DFT results

- CaN6(0 1 1) surface (Fddd): DFT (r2SCAN) surface energy 0.24 J m⁻²